Relaxed structures from a DFT study of these cases:
- a 2-atom Fe cluster on bare WC(0001), ending in W
- a single Fe adatom on bare WC(0001), ending in W
- a 3-atom Fe cluster on bare WC(0001), ending in W
- a 4-atom Fe cluster on bare WC(0001), ending in W
- a 5-atom Fe cluster on bare WC(0001), ending in W
- a 6-atom Fe cluster on bare WC(0001), ending in W

They can include metastable forms and reference structures, such as a clean host or a free molecule. Learned potentials proposed many of the starting structures, and made any amorphous part.

A slab (C36Fe5W48, net moment 14.6 μB), relaxed in r2SCAN+rVV10 with the first 36 atoms held:
89
Lattice="10.0706 0 0 -5.0353 8.7213 0 0 0 27" pbc="T T F"
W 0 0 2
W 5.035 0 2
W 2.518 1.454 2
W 7.553 1.454 2
W 0 2.907 2
W 5.035 2.907 2
W -2.518 4.361 2
W 2.518 4.361 2
W 0 5.814 2
W 5.035 5.814 2
W -2.518 7.268 2
W 2.518 7.268 2
C 1.678 0 3.416
C 6.714 0 3.416
C -0.839 1.454 3.416
C 4.196 1.454 3.416
C 1.678 2.907 3.416
C 6.714 2.907 3.416
C -0.839 4.361 3.416
C 4.196 4.361 3.416
C -3.357 5.814 3.416
C 1.678 5.814 3.416
C -0.839 7.268 3.416
C 4.196 7.268 3.416
W 0 0 4.833
W 5.035 0 4.833
W 2.518 1.454 4.833
W 7.553 1.454 4.833
W 0 2.907 4.833
W 5.035 2.907 4.833
W -2.518 4.361 4.833
W 2.518 4.361 4.833
W 0 5.814 4.833
W 5.035 5.814 4.833
W -2.518 7.268 4.833
W 2.518 7.268 4.833
C 1.679 -0.001 6.252
C 6.715 0.001 6.253
C -0.839 1.455 6.252
C 4.196 1.454 6.252
C 1.679 2.908 6.253
C 6.716 2.909 6.253
C -0.838 4.361 6.254
C 4.194 4.36 6.251
C -3.357 5.814 6.252
C 1.676 5.814 6.254
C -0.839 7.266 6.255
C 4.196 7.269 6.25
W 0.003 0.002 7.666
W 5.036 0 7.67
W 2.519 1.455 7.669
W 7.557 1.454 7.671
W 0.004 2.908 7.671
W 5.034 2.91 7.668
W -2.517 4.359 7.672
W 2.514 4.364 7.671
W -0.003 5.814 7.677
W 5.032 5.815 7.665
W -2.518 7.263 7.67
W 2.517 7.269 7.668
C -0.828 1.453 9.092
C 4.186 1.468 9.094
C 1.677 2.911 9.104
C 6.725 2.913 9.102
C -0.828 4.359 9.107
C 4.186 4.368 9.09
C 1.667 5.806 9.102
C 6.701 5.807 9.088
C -0.844 7.263 9.112
C 4.203 7.269 9.091
C -3.365 8.71 9.09
C 1.692 8.715 9.093
W 5.033 0.007 10.477
W 2.487 1.438 10.472
W 7.591 1.46 10.497
W 0.003 2.912 10.461
W 5.035 2.95 10.48
W -2.508 4.383 10.477
W 2.508 4.358 10.468
W -0.004 5.809 10.489
W 5.036 5.819 10.452
W 2.537 7.242 10.461
W -2.552 7.258 10.476
W 5.033 8.708 10.456
Fe 6.609 0.013 12.412
Fe 4.043 1.786 12.508
Fe 6.604 2.751 12.457
Fe -1.046 8.054 12.577
Fe 5.511 1.139 14.12

A slab (C36Fe5W48, net moment 13.2 μB), relaxed in r2SCAN+rVV10 with the first 36 atoms held:
89
Lattice="10.0706 0 0 -5.0353 8.7213 0 0 0 27" pbc="T T F"
W 0 0 2
W 5.035 0 2
W 2.518 1.454 2
W 7.553 1.454 2
W 0 2.907 2
W 5.035 2.907 2
W -2.518 4.361 2
W 2.518 4.361 2
W 0 5.814 2
W 5.035 5.814 2
W -2.518 7.268 2
W 2.518 7.268 2
C 1.678 0 3.416
C 6.714 0 3.416
C -0.839 1.454 3.416
C 4.196 1.454 3.416
C 1.678 2.907 3.416
C 6.714 2.907 3.416
C -0.839 4.361 3.416
C 4.196 4.361 3.416
C -3.357 5.814 3.416
C 1.678 5.814 3.416
C -0.839 7.268 3.416
C 4.196 7.268 3.416
W 0 0 4.833
W 5.035 0 4.833
W 2.518 1.454 4.833
W 7.553 1.454 4.833
W 0 2.907 4.833
W 5.035 2.907 4.833
W -2.518 4.361 4.833
W 2.518 4.361 4.833
W 0 5.814 4.833
W 5.035 5.814 4.833
W -2.518 7.268 4.833
W 2.518 7.268 4.833
C 1.678 0.001 6.249
C -0.838 4.36 6.25
C 1.678 5.815 6.25
C 6.713 5.813 6.248
C -0.839 7.268 6.249
C 4.195 7.269 6.25
C 6.714 0.001 6.252
C -0.839 1.454 6.25
C 4.196 1.454 6.251
C 1.679 2.908 6.252
C 6.713 2.908 6.251
C 4.196 4.361 6.252
W 5.033 0 7.668
W 2.518 1.452 7.668
W 7.555 1.455 7.67
W 0.006 2.906 7.669
W 5.036 2.908 7.673
W -2.515 4.359 7.665
W 2.517 4.363 7.67
W -0.001 5.814 7.667
W 5.033 5.816 7.665
W -2.521 7.263 7.662
W 2.514 7.272 7.669
W -5.035 8.72 7.667
C -0.829 1.446 9.088
C 4.19 1.443 9.087
C 1.674 2.907 9.104
C 6.724 2.917 9.093
C -0.832 4.368 9.092
C 4.199 4.374 9.094
C -3.357 5.814 9.082
C 1.667 5.819 9.088
C -0.846 7.253 9.09
C 4.199 7.278 9.092
C -3.366 8.708 9.09
C 1.68 8.718 9.104
W -2.526 7.253 10.445
W 2.504 1.407 10.486
W 7.592 1.465 10.492
W -0.011 2.918 10.467
W 5.041 2.916 10.512
W -2.495 4.379 10.47
W 2.508 4.401 10.492
W -0.002 5.811 10.462
W 5.04 5.843 10.469
W 2.533 7.264 10.467
W -0.034 8.686 10.485
W 5.033 8.718 10.461
Fe 6.629 0.112 12.353
Fe 1.815 2.892 12.353
Fe 6.596 2.908 12.443
Fe 4.257 4.259 12.443
Fe 4.302 1.642 12.479

A slab (C36Fe5W48, net moment 14.6 μB), relaxed in r2SCAN+rVV10 with the first 36 atoms held:
89
Lattice="10.0706 0 0 -5.0353 8.7213 0 0 0 27" pbc="T T F"
W 0 0 2
W 5.035 0 2
W 2.518 1.454 2
W 7.553 1.454 2
W 0 2.907 2
W 5.035 2.907 2
W -2.518 4.361 2
W 2.518 4.361 2
W 0 5.814 2
W 5.035 5.814 2
W -2.518 7.268 2
W 2.518 7.268 2
C 1.678 0 3.416
C 6.714 0 3.416
C -0.839 1.454 3.416
C 4.196 1.454 3.416
C 1.678 2.907 3.416
C 6.714 2.907 3.416
C -0.839 4.361 3.416
C 4.196 4.361 3.416
C -3.357 5.814 3.416
C 1.678 5.814 3.416
C -0.839 7.268 3.416
C 4.196 7.268 3.416
W 0 0 4.833
W 5.035 0 4.833
W 2.518 1.454 4.833
W 7.553 1.454 4.833
W 0 2.907 4.833
W 5.035 2.907 4.833
W -2.518 4.361 4.833
W 2.518 4.361 4.833
W 0 5.814 4.833
W 5.035 5.814 4.833
W -2.518 7.268 4.833
W 2.518 7.268 4.833
C 1.679 0 6.25
C -0.84 1.453 6.251
C 4.196 1.454 6.252
C 1.68 2.909 6.251
C 6.713 2.907 6.252
C -0.839 4.36 6.25
C 4.196 4.362 6.256
C 1.678 5.814 6.252
C 6.711 5.814 6.251
C -0.839 7.268 6.251
C 4.196 7.268 6.252
C 1.679 8.72 6.253
W 0.002 -0.001 7.665
W 2.518 1.453 7.665
W 7.556 1.454 7.67
W 0.004 2.907 7.664
W 5.034 2.909 7.672
W -2.518 4.36 7.665
W 2.517 4.365 7.673
W -0.001 5.812 7.665
W 5.032 5.816 7.673
W -2.519 7.264 7.664
W 2.516 7.271 7.671
W -0.002 8.718 7.67
C 4.184 1.441 9.091
C -0.828 1.454 9.09
C 1.674 2.916 9.093
C 6.731 2.912 9.091
C -0.829 4.359 9.094
C 4.191 4.37 9.112
C 1.67 5.814 9.098
C 6.708 5.822 9.093
C -0.845 7.258 9.091
C 4.2 7.275 9.098
C -3.361 8.712 9.094
C 1.683 8.712 9.106
W 2.484 1.449 10.451
W 7.594 1.449 10.493
W 0.004 2.918 10.454
W 5.034 2.909 10.491
W -2.496 4.387 10.451
W 2.496 4.372 10.486
W 0 5.809 10.453
W 5.036 5.839 10.486
W -2.529 7.27 10.454
W 2.527 7.252 10.474
W -5.031 8.719 10.453
W -0.017 8.683 10.493
Fe 4.17 1.445 12.442
Fe 6.734 2.926 12.441
Fe 6.619 0.164 12.452
Fe 4.355 4.083 12.487
Fe 5.646 1.852 14.101

A slab (C36Fe5W48, net moment 14.6 μB), relaxed in r2SCAN+rVV10 with the first 36 atoms held:
89
Lattice="10.0706 0 0 -5.0353 8.7213 0 0 0 27" pbc="T T F"
W 0 0 2
W 5.035 0 2
W 2.518 1.454 2
W 7.553 1.454 2
W 0 2.907 2
W 5.035 2.907 2
W -2.518 4.361 2
W 2.518 4.361 2
W 0 5.814 2
W 5.035 5.814 2
W -2.518 7.268 2
W 2.518 7.268 2
C 1.678 0 3.416
C 6.714 0 3.416
C -0.839 1.454 3.416
C 4.196 1.454 3.416
C 1.678 2.907 3.416
C 6.714 2.907 3.416
C -0.839 4.361 3.416
C 4.196 4.361 3.416
C -3.357 5.814 3.416
C 1.678 5.814 3.416
C -0.839 7.268 3.416
C 4.196 7.268 3.416
W 0 0 4.833
W 5.035 0 4.833
W 2.518 1.454 4.833
W 7.553 1.454 4.833
W 0 2.907 4.833
W 5.035 2.907 4.833
W -2.518 4.361 4.833
W 2.518 4.361 4.833
W 0 5.814 4.833
W 5.035 5.814 4.833
W -2.518 7.268 4.833
W 2.518 7.268 4.833
C 6.713 0 6.252
C -0.84 1.454 6.251
C 4.196 1.454 6.252
C 1.679 2.908 6.25
C 6.714 2.908 6.253
C -0.84 4.361 6.252
C 4.197 4.361 6.251
C -3.357 5.814 6.252
C 1.676 5.815 6.251
C -0.84 7.267 6.256
C 4.197 7.269 6.25
C -3.355 8.72 6.251
W 0.004 0 7.665
W 2.518 1.454 7.665
W 7.556 1.454 7.671
W 0.002 2.908 7.666
W 5.033 2.91 7.671
W 2.516 4.364 7.665
W 7.551 4.358 7.672
W -0.003 5.812 7.673
W 5.035 5.816 7.666
W -2.518 7.264 7.673
W 2.518 7.269 7.665
W -0.001 8.72 7.672
C -0.828 1.453 9.091
C 4.183 1.466 9.091
C 1.675 2.916 9.095
C 6.719 2.916 9.106
C -0.835 4.354 9.098
C 4.19 4.371 9.091
C 1.674 5.807 9.094
C 6.705 5.815 9.098
C -0.846 7.259 9.112
C 4.206 7.269 9.095
C -3.361 8.713 9.093
C 1.696 8.717 9.093
W 2.485 1.459 10.451
W 7.596 1.459 10.493
W 0.004 2.91 10.454
W 5.019 2.947 10.494
W -2.509 4.377 10.473
W 2.507 4.358 10.455
W 0.001 5.789 10.486
W 5.036 5.82 10.454
W 2.538 7.241 10.452
W -2.54 7.256 10.486
W -0.002 8.719 10.491
W 5.039 8.711 10.454
Fe 4.174 1.47 12.441
Fe 1.697 8.712 12.443
Fe 6.626 2.758 12.454
Fe -0.679 7.542 12.489
Fe 5.663 1.087 14.096

A slab (C36Fe5W48, net moment 12.8 μB), relaxed in RPBE with the first 36 atoms held:
89
Lattice="10.0706 0 0 -5.0353 8.7213 0 0 0 27" pbc="T T F"
W 0 0 2
W 5.035 0 2
W 2.518 1.454 2
W 7.553 1.454 2
W 0 2.907 2
W 5.035 2.907 2
W -2.518 4.361 2
W 2.518 4.361 2
W 0 5.814 2
W 5.035 5.814 2
W -2.518 7.268 2
W 2.518 7.268 2
C 1.678 0 3.416
C 6.714 0 3.416
C -0.839 1.454 3.416
C 4.196 1.454 3.416
C 1.678 2.907 3.416
C 6.714 2.907 3.416
C -0.839 4.361 3.416
C 4.196 4.361 3.416
C -3.357 5.814 3.416
C 1.678 5.814 3.416
C -0.839 7.268 3.416
C 4.196 7.268 3.416
W 0 0 4.833
W 5.035 0 4.833
W 2.518 1.454 4.833
W 7.553 1.454 4.833
W 0 2.907 4.833
W 5.035 2.907 4.833
W -2.518 4.361 4.833
W 2.518 4.361 4.833
W 0 5.814 4.833
W 5.035 5.814 4.833
W -2.518 7.268 4.833
W 2.518 7.268 4.833
C 1.678 0 6.268
C 6.714 0.001 6.27
C -0.839 1.454 6.269
C 4.196 1.454 6.268
C 1.679 2.908 6.27
C 6.713 2.907 6.269
C -0.838 4.36 6.268
C 4.196 4.361 6.269
C 1.679 5.815 6.269
C 6.713 5.813 6.267
C -0.839 7.268 6.268
C 4.195 7.269 6.268
W 5.033 0 7.703
W 2.519 1.452 7.704
W 7.556 1.455 7.706
W 0.006 2.906 7.705
W 5.036 2.909 7.708
W -2.515 4.359 7.701
W 2.517 4.364 7.706
W -0.001 5.814 7.702
W 5.032 5.816 7.701
W -2.521 7.262 7.696
W 2.514 7.272 7.705
W -5.035 8.72 7.702
C -0.83 1.448 9.14
C 4.192 1.446 9.138
C 6.721 2.916 9.143
C -0.833 4.366 9.144
C 4.2 4.372 9.144
C 1.669 5.819 9.14
C 6.713 5.813 9.135
C -0.845 7.255 9.139
C 4.198 7.277 9.145
C -3.365 8.71 9.14
C 1.677 2.906 9.157
C 1.678 8.719 9.157
W -0.008 2.916 10.54
W -2.498 4.374 10.539
W -0.003 5.814 10.523
W 5.037 5.838 10.539
W -2.527 7.252 10.508
W 2.53 7.265 10.54
W -5.034 8.719 10.524
W 2.504 1.412 10.555
W 7.586 1.465 10.562
W 5.04 2.916 10.582
W 2.51 4.395 10.562
W -0.03 8.689 10.555
Fe 6.6 0.143 12.436
Fe 1.854 2.881 12.435
Fe 6.598 2.921 12.542
Fe 4.265 4.266 12.542
Fe 4.334 1.69 12.608

A slab (C36Fe5W48, net moment 12.9 μB), relaxed in RPBE with the first 36 atoms held:
89
Lattice="10.0706 0 0 -5.0353 8.7213 0 0 0 27" pbc="T T F"
W 0 0 2
W 5.035 0 2
W 2.518 1.454 2
W 7.553 1.454 2
W 0 2.907 2
W 5.035 2.907 2
W -2.518 4.361 2
W 2.518 4.361 2
W 0 5.814 2
W 5.035 5.814 2
W -2.518 7.268 2
W 2.518 7.268 2
C 1.678 0 3.416
C 6.714 0 3.416
C -0.839 1.454 3.416
C 4.196 1.454 3.416
C 1.678 2.907 3.416
C 6.714 2.907 3.416
C -0.839 4.361 3.416
C 4.196 4.361 3.416
C -3.357 5.814 3.416
C 1.678 5.814 3.416
C -0.839 7.268 3.416
C 4.196 7.268 3.416
W 0 0 4.833
W 5.035 0 4.833
W 2.518 1.454 4.833
W 7.553 1.454 4.833
W 0 2.907 4.833
W 5.035 2.907 4.833
W -2.518 4.361 4.833
W 2.518 4.361 4.833
W 0 5.814 4.833
W 5.035 5.814 4.833
W -2.518 7.268 4.833
W 2.518 7.268 4.833
C 6.714 0 6.27
C -0.84 1.454 6.269
C 4.196 1.454 6.27
C 1.679 2.908 6.268
C 6.714 2.908 6.271
C -0.84 4.361 6.27
C 4.197 4.361 6.269
C -3.357 5.814 6.27
C 1.676 5.815 6.268
C -0.84 7.267 6.273
C 4.196 7.268 6.268
C -3.356 8.72 6.268
W 0.005 0.001 7.699
W 5.035 -0.001 7.706
W 2.519 1.454 7.701
W 7.556 1.453 7.706
W 0.002 2.907 7.7
W 5.034 2.91 7.706
W 2.516 4.365 7.7
W 7.551 4.357 7.707
W -0.004 5.812 7.707
W 5.034 5.816 7.7
W -2.518 7.264 7.707
W 2.518 7.269 7.701
C -0.83 1.454 9.14
C 4.182 1.466 9.144
C 1.677 2.913 9.144
C -0.836 4.355 9.148
C 4.191 4.369 9.14
C 1.674 5.81 9.146
C 6.707 5.814 9.148
C 4.201 7.27 9.144
C -3.358 8.715 9.146
C 1.696 8.715 9.144
C 6.717 2.913 9.161
C -0.845 7.258 9.16
W 2.486 1.46 10.532
W 0.005 2.91 10.517
W -2.509 4.376 10.54
W 2.509 4.359 10.517
W 5.035 5.82 10.517
W 2.539 7.243 10.532
W 5.037 8.713 10.517
W 7.596 1.455 10.565
W 5.015 2.946 10.565
W 0.003 5.788 10.555
W -2.542 7.258 10.555
W -0.002 8.718 10.557
Fe 6.639 0.036 12.524
Fe 4.265 1.406 12.524
Fe 6.624 2.751 12.546
Fe -0.706 7.498 12.541
Fe 5.7 1.153 14.283

A slab (C36Fe6W48, net moment 1.2 μB), relaxed in r2SCAN+rVV10 with the first 36 atoms held:
90
Lattice="10.0706 0 0 -5.0353 8.7213 0 0 0 27" pbc="T T F"
W 0 0 2
W 5.035 0 2
W 2.518 1.454 2
W 7.553 1.454 2
W 0 2.907 2
W 5.035 2.907 2
W -2.518 4.361 2
W 2.518 4.361 2
W 0 5.814 2
W 5.035 5.814 2
W -2.518 7.268 2
W 2.518 7.268 2
C 1.678 0 3.416
C 6.714 0 3.416
C -0.839 1.454 3.416
C 4.196 1.454 3.416
C 1.678 2.907 3.416
C 6.714 2.907 3.416
C -0.839 4.361 3.416
C 4.196 4.361 3.416
C -3.357 5.814 3.416
C 1.678 5.814 3.416
C -0.839 7.268 3.416
C 4.196 7.268 3.416
W 0 0 4.833
W 5.035 0 4.833
W 2.518 1.454 4.833
W 7.553 1.454 4.833
W 0 2.907 4.833
W 5.035 2.907 4.833
W -2.518 4.361 4.833
W 2.518 4.361 4.833
W 0 5.814 4.833
W 5.035 5.814 4.833
W -2.518 7.268 4.833
W 2.518 7.268 4.833
C 6.713 -0.001 6.25
C 1.678 0.001 6.25
C -0.839 1.454 6.252
C 4.195 1.453 6.25
C 1.68 2.907 6.25
C 6.713 2.906 6.25
C -0.838 4.361 6.25
C 4.196 4.361 6.252
C -3.357 5.815 6.25
C 1.679 5.815 6.25
C -0.839 7.268 6.252
C 4.195 7.269 6.25
W -0.003 0.005 7.669
W 2.518 1.454 7.67
W 7.551 1.452 7.668
W 0.003 2.908 7.668
W 5.034 2.905 7.668
W -2.518 4.361 7.669
W 2.523 4.361 7.669
W 0.003 5.814 7.667
W 5.034 5.817 7.668
W -2.519 7.27 7.668
W 2.518 7.268 7.67
W -0.003 8.717 7.669
C 1.679 0.016 9.092
C -0.837 1.45 9.098
C 4.182 1.446 9.092
C 1.692 2.899 9.092
C 6.711 2.903 9.088
C -0.835 4.361 9.088
C 4.192 4.361 9.098
C -3.359 5.818 9.088
C 1.692 5.823 9.092
C -0.837 7.272 9.098
C 4.182 7.275 9.092
C 1.679 8.706 9.092
W 5.036 0.001 10.468
W 7.533 1.429 10.485
W 2.518 1.454 10.471
W 0.031 2.912 10.485
W 5.024 2.878 10.485
W -2.518 4.361 10.493
W 2.516 4.361 10.468
W 0.031 5.809 10.485
W 5.024 5.844 10.485
W -2.538 7.292 10.485
W 2.518 7.268 10.471
W -5.035 8.72 10.468
Fe -0.913 1.581 12.381
Fe 4.344 4.361 12.382
Fe -0.913 7.14 12.381
Fe 6.776 3.015 12.467
Fe -0.963 4.361 12.467
Fe -3.295 5.707 12.467

A slab (C36Fe6W48, net moment 16.6 μB), relaxed in r2SCAN+rVV10 with the first 36 atoms held:
90
Lattice="10.0706 0 0 -5.0353 8.7213 0 0 0 27" pbc="T T F"
W 0 0 2
W 5.035 0 2
W 2.518 1.454 2
W 7.553 1.454 2
W 0 2.907 2
W 5.035 2.907 2
W -2.518 4.361 2
W 2.518 4.361 2
W 0 5.814 2
W 5.035 5.814 2
W -2.518 7.268 2
W 2.518 7.268 2
C 1.678 0 3.416
C 6.714 0 3.416
C -0.839 1.454 3.416
C 4.196 1.454 3.416
C 1.678 2.907 3.416
C 6.714 2.907 3.416
C -0.839 4.361 3.416
C 4.196 4.361 3.416
C -3.357 5.814 3.416
C 1.678 5.814 3.416
C -0.839 7.268 3.416
C 4.196 7.268 3.416
W 0 0 4.833
W 5.035 0 4.833
W 2.518 1.454 4.833
W 7.553 1.454 4.833
W 0 2.907 4.833
W 5.035 2.907 4.833
W -2.518 4.361 4.833
W 2.518 4.361 4.833
W 0 5.814 4.833
W 5.035 5.814 4.833
W -2.518 7.268 4.833
W 2.518 7.268 4.833
C 1.678 0 6.25
C 4.196 1.454 6.25
C 6.715 0.001 6.253
C -0.839 1.454 6.251
C 1.677 2.908 6.253
C 6.715 2.908 6.253
C -0.839 4.361 6.251
C 4.196 4.361 6.251
C -3.356 5.813 6.251
C 1.678 5.814 6.251
C -0.84 7.268 6.25
C 4.195 7.268 6.25
W 5.035 0 7.665
W 2.516 1.451 7.668
W 7.557 1.456 7.673
W 0.004 2.907 7.672
W 5.036 2.908 7.67
W -2.515 4.359 7.671
W 2.515 4.364 7.671
W -0.003 5.815 7.669
W 5.034 5.815 7.666
W -2.519 7.263 7.666
W 2.515 7.271 7.67
W -5.035 8.72 7.668
C -0.827 1.445 9.092
C 4.188 1.441 9.085
C 1.67 2.908 9.102
C 6.722 2.918 9.1
C -0.834 4.37 9.101
C 4.195 4.375 9.093
C -3.349 5.813 9.092
C 1.666 5.819 9.088
C -0.845 7.257 9.092
C 4.197 7.279 9.092
C -3.365 8.708 9.091
C 1.688 8.718 9.107
W 2.492 1.424 10.484
W 7.596 1.472 10.494
W -0.012 2.918 10.475
W 5.033 2.91 10.485
W -2.503 4.37 10.484
W 2.495 4.388 10.494
W -0.004 5.814 10.46
W 5.047 5.843 10.457
W -2.522 7.259 10.455
W 2.53 7.256 10.474
W -0.006 8.692 10.476
W 5.034 8.716 10.458
Fe 6.645 0.139 12.382
Fe 4.209 4.349 12.436
Fe 4.206 1.43 12.467
Fe 6.368 2.849 12.512
Fe 1.916 2.89 12.453
Fe 3.882 2.878 14.151

A slab (C36Fe6W48, net moment 16.8 μB), relaxed in r2SCAN+rVV10 with the first 36 atoms held:
90
Lattice="10.0706 0 0 -5.0353 8.7213 0 0 0 27" pbc="T T F"
W 0 0 2
W 5.035 0 2
W 2.518 1.454 2
W 7.553 1.454 2
W 0 2.907 2
W 5.035 2.907 2
W -2.518 4.361 2
W 2.518 4.361 2
W 0 5.814 2
W 5.035 5.814 2
W -2.518 7.268 2
W 2.518 7.268 2
C 1.678 0 3.416
C 6.714 0 3.416
C -0.839 1.454 3.416
C 4.196 1.454 3.416
C 1.678 2.907 3.416
C 6.714 2.907 3.416
C -0.839 4.361 3.416
C 4.196 4.361 3.416
C -3.357 5.814 3.416
C 1.678 5.814 3.416
C -0.839 7.268 3.416
C 4.196 7.268 3.416
W 0 0 4.833
W 5.035 0 4.833
W 2.518 1.454 4.833
W 7.553 1.454 4.833
W 0 2.907 4.833
W 5.035 2.907 4.833
W -2.518 4.361 4.833
W 2.518 4.361 4.833
W 0 5.814 4.833
W 5.035 5.814 4.833
W -2.518 7.268 4.833
W 2.518 7.268 4.833
C 4.197 1.453 6.249
C 4.197 4.362 6.249
C 1.679 0 6.25
C -0.839 1.454 6.251
C 1.679 2.908 6.25
C 6.713 2.907 6.251
C -0.838 4.361 6.251
C -3.358 5.816 6.253
C 1.679 5.814 6.251
C -0.841 7.267 6.25
C 4.194 7.269 6.251
C 1.678 8.72 6.253
W -0.001 0.003 7.669
W 2.522 1.454 7.663
W 7.551 1.45 7.669
W 0.005 2.907 7.669
W 5.034 2.908 7.667
W -2.519 4.362 7.667
W 2.522 4.361 7.665
W -0.001 5.81 7.67
W 5.033 5.819 7.67
W -2.52 7.269 7.67
W 2.515 7.266 7.672
W -0.002 8.716 7.669
C 1.683 0.007 9.092
C -0.82 1.447 9.092
C 4.197 1.453 9.092
C 1.692 2.908 9.085
C 6.69 2.906 9.084
C -0.817 4.367 9.096
C 4.198 4.364 9.096
C 1.68 5.808 9.096
C 6.704 5.829 9.101
C -0.848 7.261 9.092
C 4.187 7.273 9.095
C 1.669 8.707 9.102
W 2.522 1.447 10.447
W 2.522 4.368 10.45
W 7.551 1.44 10.484
W 0.055 2.902 10.488
W 4.996 2.908 10.481
W -2.522 4.371 10.475
W 0.021 5.833 10.48
W 5.005 5.829 10.476
W 2.513 7.242 10.483
W -2.522 7.294 10.478
W -5.011 8.709 10.474
W -0.035 8.71 10.471
Fe 6.765 0.241 12.444
Fe 6.8 2.91 12.43
Fe -0.933 4.255 12.436
Fe 9.116 1.486 12.465
Fe 6.822 5.544 12.451
Fe 8.206 3.025 14.21

A slab (C36Fe6W48, net moment 1.3 μB), relaxed in RPBE with the first 36 atoms held:
90
Lattice="10.0706 0 0 -5.0353 8.7213 0 0 0 27" pbc="T T F"
W 0 0 2
W 5.035 0 2
W 2.518 1.454 2
W 7.553 1.454 2
W 0 2.907 2
W 5.035 2.907 2
W -2.518 4.361 2
W 2.518 4.361 2
W 0 5.814 2
W 5.035 5.814 2
W -2.518 7.268 2
W 2.518 7.268 2
C 1.678 0 3.416
C 6.714 0 3.416
C -0.839 1.454 3.416
C 4.196 1.454 3.416
C 1.678 2.907 3.416
C 6.714 2.907 3.416
C -0.839 4.361 3.416
C 4.196 4.361 3.416
C -3.357 5.814 3.416
C 1.678 5.814 3.416
C -0.839 7.268 3.416
C 4.196 7.268 3.416
W 0 0 4.833
W 5.035 0 4.833
W 2.518 1.454 4.833
W 7.553 1.454 4.833
W 0 2.907 4.833
W 5.035 2.907 4.833
W -2.518 4.361 4.833
W 2.518 4.361 4.833
W 0 5.814 4.833
W 5.035 5.814 4.833
W -2.518 7.268 4.833
W 2.518 7.268 4.833
C 1.678 0.001 6.268
C 6.713 -0.001 6.268
C -0.839 1.454 6.27
C 4.196 1.453 6.268
C 1.679 2.907 6.268
C 6.713 2.906 6.267
C -0.838 4.361 6.267
C 4.196 4.361 6.271
C -3.358 5.815 6.267
C 1.679 5.814 6.268
C -0.839 7.268 6.27
C 4.195 7.269 6.268
W -0.002 0.004 7.704
W 2.518 1.454 7.704
W 7.551 1.452 7.703
W 0.003 2.908 7.703
W 5.035 2.904 7.703
W -2.518 4.361 7.704
W 2.522 4.361 7.704
W 0.003 5.814 7.703
W 5.035 5.817 7.703
W -2.52 7.27 7.703
W 2.518 7.268 7.704
W -0.002 8.717 7.704
C 1.679 0.014 9.143
C 4.183 1.448 9.143
C 1.69 2.899 9.143
C 6.711 2.903 9.137
C -0.835 4.361 9.137
C -3.359 5.818 9.137
C 1.69 5.822 9.143
C 4.183 7.274 9.143
C 1.68 8.707 9.143
C -0.838 1.451 9.15
C 4.193 4.361 9.15
C -0.838 7.27 9.15
W 0 0 10.536
W 5.035 0 10.536
W 2.518 1.454 10.531
W 2.518 4.361 10.536
W 2.518 7.268 10.531
W 7.534 1.432 10.561
W 0.028 2.913 10.561
W 5.026 2.88 10.561
W -2.518 4.361 10.558
W 0.028 5.808 10.561
W 5.026 5.842 10.561
W -2.537 7.29 10.561
Fe -0.928 1.607 12.46
Fe 4.373 4.361 12.46
Fe -0.928 7.114 12.46
Fe 6.791 3.04 12.553
Fe -0.993 4.361 12.553
Fe -3.28 5.681 12.553

A slab (C36Fe6W48, net moment 15.7 μB), relaxed in RPBE with the first 36 atoms held:
90
Lattice="10.0706 0 0 -5.0353 8.7213 0 0 0 27" pbc="T T F"
W 0 0 2
W 5.035 0 2
W 2.518 1.454 2
W 7.553 1.454 2
W 0 2.907 2
W 5.035 2.907 2
W -2.518 4.361 2
W 2.518 4.361 2
W 0 5.814 2
W 5.035 5.814 2
W -2.518 7.268 2
W 2.518 7.268 2
C 1.678 0 3.416
C 6.714 0 3.416
C -0.839 1.454 3.416
C 4.196 1.454 3.416
C 1.678 2.907 3.416
C 6.714 2.907 3.416
C -0.839 4.361 3.416
C 4.196 4.361 3.416
C -3.357 5.814 3.416
C 1.678 5.814 3.416
C -0.839 7.268 3.416
C 4.196 7.268 3.416
W 0 0 4.833
W 5.035 0 4.833
W 2.518 1.454 4.833
W 7.553 1.454 4.833
W 0 2.907 4.833
W 5.035 2.907 4.833
W -2.518 4.361 4.833
W 2.518 4.361 4.833
W 0 5.814 4.833
W 5.035 5.814 4.833
W -2.518 7.268 4.833
W 2.518 7.268 4.833
C 1.679 -0.001 6.269
C -0.838 1.452 6.269
C 4.196 1.452 6.267
C 1.679 2.907 6.269
C 6.713 2.907 6.267
C -0.838 4.362 6.268
C 4.197 4.362 6.268
C -3.358 5.816 6.272
C 1.679 5.815 6.269
C -0.841 7.267 6.269
C 4.194 7.268 6.27
C 1.678 8.72 6.271
W 0 0.003 7.706
W 2.522 1.453 7.699
W 7.552 1.451 7.702
W 0.005 2.907 7.702
W 5.034 2.907 7.7
W -2.519 4.363 7.701
W 2.522 4.361 7.699
W -0.001 5.811 7.706
W 5.033 5.82 7.706
W -2.52 7.269 7.708
W 2.515 7.267 7.708
W -0.002 8.715 7.705
C 1.679 0.003 9.149
C -0.821 1.448 9.147
C 4.197 1.45 9.143
C 1.69 2.908 9.135
C 6.693 2.907 9.128
C -0.82 4.366 9.145
C 4.196 4.364 9.145
C 1.68 5.811 9.147
C -0.846 7.264 9.148
C 4.19 7.274 9.15
C 6.708 5.822 9.157
C 1.672 8.713 9.156
W 2.522 1.448 10.512
W 7.549 1.454 10.547
W 4.999 2.908 10.541
W 2.52 4.367 10.514
W 7.548 4.36 10.544
W 0.019 5.827 10.543
W 5.007 5.823 10.547
W -5.015 8.711 10.547
W -0.028 8.714 10.547
W 0.05 2.907 10.556
W 2.514 7.248 10.551
W -2.521 7.287 10.552
Fe 6.797 0.282 12.532
Fe 9.07 1.567 12.576
Fe 6.711 2.898 12.568
Fe -0.97 4.263 12.558
Fe 6.811 5.493 12.55
Fe 8.212 2.964 14.311
